Computed values

Formula, Space group, Method, Result
F4 Pb1 Pd1, "I4/mcm, tetragonal", r²SCAN, shear modulus μ 18 GPa; elastic modulus (E) 50 GPa
Cs2BiReO6, C2/c, r²SCAN, volume 23.1 Å³ per atom
Fe1 Ir4 Rh1, "P4/mmm, tetragonal", r²SCAN, rms Fermi velocity 4.45 10⁵ m/s
F4 K1 Se1 Ta1, "Cmc2₁, orthorhombic", HSE06, theoretical lowest direct bandgap 4.33 eV
C1 N1 Zr2, "R-3m, rhombohedral", "PBEsol, Reuss's bound at 300 K", bulk modulus in the Reuss approximation at 300 K calculated with the PBEsol functional 245 GPa
Au1 Cs1 Pd2 Te4, "Cmmm, orthorhombic", PBE, volume 39.6 Å³ per atom
rosiaite-type CaSb₂O₆, -, r²SCAN, ε_∞ 3.37
Be2 Br2 I4 Zn1, "Ibam, orthorhombic", r²SCAN, heavier-to-lighter carrier mean effective mass ratio 1.01; average effective mass of the heavier carrier 1.58 m_0